{"compound": "the aqueous cleavage of the Zn-O bond of Zn(OH)(H2O)2-OSn(OH)3 (a cluster model of an oxide of In, Ga, Zn or Sn, such as IGZO or ITO) by H2O2 (keeping its O-O bond)", "system": "3 further explicit waters, etchant at 1 mol/L, a path on which the metal first binds the new group", "method": "B3LYP-D4/C-PCM", "remark": "this method missed its lab check; the metal has fewer neighbors than in many solids, so may react far more easily than its film; the metal may hold too few waters; ωB97M-V's barriers on metals are below measured ones; forms with a further bridge, which can be much lower, were left out", "Gibbs energy change at 25 °C on going from the structure at the foot of the ωB97M-V barrier to the one at its top [kJ/mol]": 33.5}
{"compound": "the aqueous cleavage of the Si-N bond of Si(NHSiH3)F2-NHSiH3 (a cluster model of silicon nitride) by OH⁻", "system": "3 further explicit waters, etchant at 1 mol/L, associative path", "method": "B3LYP-D4/C-PCM", "remark": "this method missed its lab check; ωB97M-V's Si-N barriers are far below those from measured etch rates", "Gibbs energy change at 25 °C on going from the structure at the foot of the ωB97M-V barrier to the one at its top [kJ/mol]": 49.8}
{"compound": "aqueous cleavage of the Ge-O bond of GeH2(GeH3)-OH (a cluster model of germanium) by H2O2 (keeping its O-O bond)", "system": "associative attack at 1 molar etchant, with 3 more water molecules included explicitly", "method": "B3LYP-D4/C-PCM", "remark": "this method missed its lab check", "Gibbs energy change at 25 °C on going from the structure at the foot of the ωB97M-V barrier to the one at its top [kJ/mol]": 93.0}
{"compound": "wet-etch step in which aqueous HCl breaks the Ge-O bond of Ge(GeH3)3-OH (a cluster representing germanium)", "system": "reactants plus 3 explicit H2O, preformed etchant complex conc. 1 M, direct non-adduct route", "method": "B3LYP-D4/C-PCM", "remark": "this method missed its lab check", "Gibbs energy change at 25 °C on going from the structure at the foot of the ωB97M-V barrier to the one at its top [kJ/mol]": 38.9}
{"compound": "Si–O scission in Si(OH)3-OH by HF(aq)", "system": "no further explicit waters, etchant at 1 mol/L, associative path", "method": "B3LYP-D4/C-PCM", "remark": "this method missed its lab check", "Gibbs energy change at 25 °C on going from the structure at the foot of the ωB97M-V barrier to the one at its top [kJ/mol]": 101.0}
{"compound": "aqueous cleavage of the Si-H bond of Si(OH)-H on an edge of a ten-atom cage cut from silicon and capped with H, as on a (100) face (a cluster model of silicon) by water", "system": "neat H₂O, associative path, 3 added explicit H₂O", "method": "B3LYP-D4/C-PCM", "remark": "this method missed its lab check", "Gibbs energy change at 25 °C on going from the structure at the foot of the ωB97M-V barrier to the one at its top [kJ/mol]": 122.2}
{"compound": "water attack on cluster-modeled GaAs (Ga(OH)2(H2O)-AsH2) with Ga-As bond rupture in aqueous solution", "system": "hydrolyzed in pure water, 3 more waters included explicitly", "method": "B3LYP-D4/C-PCM", "remark": "this method missed its lab check; rough, as its top isn't a saddle; the metal has fewer neighbors than in many solids, so may react far more easily than its film; the metal may hold too few waters; ωB97M-V's barriers on metals are below measured ones", "Gibbs energy change at 25 °C on going from the structure at the foot of the ωB97M-V barrier to the one at its top [kJ/mol]": 86.8}
{"compound": "HF-induced Si–Si bond scission in the silicon model cluster Si(SiH3)F2–SiH3 in the aqueous phase", "system": "no further explicit waters, etchant at 1 mol/L, direct path with no adduct", "method": "B3LYP-D4/C-PCM", "remark": "this method missed its lab check", "Gibbs energy change at 25 °C on going from the structure at the foot of the ωB97M-V barrier to the one at its top [kJ/mol]": 174.7}
{"compound": "aqueous-phase F⁻ attack that cleaves the Si–N bond of the SiN_x model cluster Si(OH)3-NH2", "system": "no further explicit waters, etchant at 1 mol/L, associative path", "method": "B3LYP-D4/C-PCM", "remark": "this method missed its lab check; with so few waters the separated reactants lie too high, so the etchant seems too reactive; ωB97M-V's Si-N barriers are far below those from measured etch rates", "Gibbs energy change at 25 °C on going from the structure at the foot of the ωB97M-V barrier to the one at its top [kJ/mol]": 59.9}
{"compound": "Ge-Ge bond-breaking attack of H2F3⁻(aq) on the GeH2(GeH3)-GeH3 cluster model of germanium", "system": "direct reaction in 1 M etchant without forming an adduct, 3 extra explicit solvent waters", "method": "B3LYP-D4/C-PCM", "remark": "this method missed its lab check; ωB97M-V's barriers for Ge and SiGe are far above those from measured etch rates", "Gibbs energy change at 25 °C on going from the structure at the foot of the ωB97M-V barrier to the one at its top [kJ/mol]": 163.7}
{"compound": "Si-O bond scission in Si(OH)3-OSn(OH)3 (Sn silicate cluster model) by aqueous F⁻", "system": "associative attack at 1 molar etchant, with 3 more water molecules included explicitly", "method": "B3LYP-D4/C-PCM", "remark": "this method missed its lab check; the metal has fewer neighbors than in many solids, so may react far more easily than its film; the metal may hold too few waters; forms with a further bridge, which can be much lower, were left out", "Gibbs energy change at 25 °C on going from the structure at the foot of the ωB97M-V barrier to the one at its top [kJ/mol]": 73.9}
{"compound": "aqueous Ge(SiH3)(OH)2-SiH3 + HF + H3O⁺ reaction (Ge–Si cleavage, SiGe cluster model)", "system": "associative route in 1 M pre-associated etchant with 3 extra explicit solvent waters", "method": "B3LYP-D4/C-PCM", "remark": "this method missed its lab check; ωB97M-V's barriers for Ge and SiGe are far above those from measured etch rates", "Gibbs energy change at 25 °C on going from the structure at the foot of the ωB97M-V barrier to the one at its top [kJ/mol]": 168.6}